{"compound": "ferroelectric Pca2_1 HfO2(001) film sandwiched between Mo(110) electrodes under short-circuit conditions", "system": "8 cation planes thick, bcc Mo strained to fit the film, abrupt single-domain model, polarization counted from cubic fluorite, with 1/2 N added for each outermost cation at its top interface, at the top electrode", "method": "PBEsol on r2SCAN+rVV10 geometries", "remark": "the same calculation in r2SCAN+rVV10 missed its lab check; includes any change in the interface's bonding", "change in electron barrier height on polarisation reversal (pointing away from the electrode minus towards it) [eV]": 0.07}
{"compound": "TiB2", "space_group": "P6/mmm", "system": "F migration by the interstitial mechanism, at the highest saddle for diffusion within the (001) plane, F next to 2 B and 2 Ti", "method": "r2SCAN", "minimum F-B distance [Å]": 1.69, "minimum F-Ti distance [Å]": 1.90, "distance from F to the nearest ideal B lattice site [Å]": 1.39, "site-to-site distance d for the F jump [Å]": 1.75}
{"compound": "Mg/W co-substituted HfO2 (monoclinic, P21/c) with cation fractions of 3.12% and 3.12%, respectively", "system": "fully relaxed Hf30MgWO64 supercell, one special quasi-random structure", "method": "r2SCAN", "remark": "not checked against measurements", "energy relative to the polar orthorhombic Pca2_1 phase [meV per formula unit]": -59.4}
{"compound": "zinc blende AlN with Be on 8.33% of the cation sites and Zr on 8.33% of the cation sites", "system": "stress-free, one quasi-random Al40Be4Zr4N48 cell", "method": "LDA", "remark": "not checked against measurements", "relative energy with respect to the wurtzite phase [meV per formula unit]": 43.6}
{"compound": "C on O's site with added H near the interface of amorphous HfO2 on amorphous InGa3Zn2O8", "system": "1.9 Å into the amorphous InGa3Zn2O8 from interface 1", "method": "r2SCAN", "remark": "one site in one model; includes a wider rearrangement of the stack; an unsure charge correction; the passivant doesn't stay bonded at the defect; not checked against measurements", "hydrogen binding energy with respect to interstitial H 4.9 Å into amorphous InGa3Zn2O8 (positive = bound), Fermi level at the valence-band maximum of amorphous InGa3Zn2O8 [eV]": -0.33, "E_b(H) referenced to H interstitial 4.9 Å inside a-InGa3Zn2O8, bound > 0, E_F = midgap of a-InGa3Zn2O8 [eV]": -0.33, "H dissociation energy to interstitial H 4.9 Å into a-InGa3Zn2O8, E_F at the CBM of a-InGa3Zn2O8 [eV]": -0.33}
{"compound": "subsurface H interstitial in Rh(110)", "system": "H areal density 1.6 nm⁻², energetically preferred site between 2.15 and 4.3 Å deep", "method": "rev-vdW-DF2", "E_abs = E(host + H) − E(host) − ½ E(H2, gas) [eV]": 0.36}
{"compound": "rock-salt MgO", "system": "Os_Mg, charge +1, spin 1/2, about D4h symmetry, nucleus: Os with 6 O at 2.07 to 2.14 Å, part of the defect and with the most spin", "method": "DD-PBE0 on HSE06 geometries", "remark": "transition-metal guests' couplings missed their lab check; much of the isotropic part may be the PAW potential's error; the PAW potential made test molecules' isotropic parts too large; the orbital term is left out, and may be large; the isotropic part lacks core polarization", "¹⁸⁹Os isotropic hyperfine coupling constant [MHz]": -421}
{"compound": "outward diffusion of N at the Si-terminated NbSi2(10-12) surface", "system": "1.0 N atoms/nm², from its most stable site up to 2.15 Å deep to that on the surface", "method": "r2SCAN+rVV10 on rescaled rev-vdW-DF2 geometries", "remark": "not checked against measurements", "overall energy barrier without zero-point correction [eV]": 0.60}
{"compound": "a free-standing (100) film of 6 cation layers cut from polar orthorhombic (Pca21) ZrO2", "system": "polar axis c, with 2 × (O added as a peroxide) on each face per 26 Å² cell", "method": "PBEsol on r2SCAN+rVV10 geometries", "remark": "not checked against measurements; the bare film is only metastable", "chemisorption energy per O from O2 as a peroxo species on the bare film (negative when favoured) [eV]": 0.215}
{"compound": "Ti–O bond cleavage in Ti(OH)3-OTi(OH)3 (a cluster model of TiO2) by HBr in aqueous solution", "system": "extra explicit H2O: 3, etchant: 1 mol/L, preassociated, pathway: metal binds incoming ligand first", "method": "LC-ωPBE-D3(BJ)/SMD//B3LYP-D4", "remark": "this method missed its lab check; no saddle was found, so a constrained structure stands in for it; includes the metal's uptake of water; the metal may hold too few waters; forms with a further bridge, which can be much lower, were left out", "G(TS2) − G(separated reactants) for the Ti–O bond-breaking step at 25 °C [kJ mol⁻¹]": 13.7}
{"compound": "Cu(iPr-amd) adsorbed on Al-terminated θ-CuAl2(001) precovered with 1.1 iPr-amd per nm²", "system": "1.83 nm² cell, iPr-amd: N,N'-diisopropylacetamidinate", "method": "rev-vdW-DF2", "minimum Cu-Cu bond length between adsorbate and surface [Å]": 2.33, "shortest Cu–Al bond length between adsorbate and surface [Å]": 2.52, "shortest N–Al bond length between adsorbate and surface [Å]": 1.99, "longest carbon-carbon bond length in the adsorbate [Å]": 1.53, "internal Cu-N bond length of the adsorbate [Å]": 1.92, "longest C–N bond in the adsorbed species [Å]": 1.48}
{"compound": "hexagonal Ru", "space_group": "P6_3/mmc, No. 194", "system": "I atom adsorption on the (0001) surface, I adsorbed at the A-type step (close-packed, square microfacet) of unreconstructed (01-19), steps alternating A/B, terraces 10.5 Å wide on average, 8.1 Å of step per I, coordinated to 2 Ru at the step edge, 2 at the step foot and 1 on the terrace", "method": "PBEsol", "remark": "not checked against measurements", "energy relative to the most stable terrace site [eV]": -0.20}